clean Si(111)-2×2 with adatoms, band of the symmetric Si-H stretch of SiH3 bonded to Si (2 modes per cell) at the reacting site after the step Si2H6(g) → SiH3* + SiH3* (at an adatom and the nearest rest atom (bare Si and bare Si)), 1.5 nm² cell; r²SCAN+rVV10 (remark: the product may have lower forms); harmonic wavenumber (intensity-weighted mean): 2197 cm-1; anharmonic wavenumber (Morse estimate): 2120 cm-1; harmonic wavenumber with D in place of H: 1562 cm-1
amorphous SiO2 surface carrying 4.1 × 10¹⁴ OH/cm², band of the torsion of OH bonded to Si (one mode per cell) at the reacting site before the step O-H* + O-SiMe2(NMe2)* → (O)2SiMe2* + HNMe2 (earlier: SiMe2(NMe2)2 binds at O-H and loses NMe2 as HNMe2), 1.5 nm² cell; rev-vdW-DF2 (remark: such values missed their lab check in r2SCAN+rVV10; one small patch, and a learned potential made the glass); harmonic wavenumber: 886 cm-1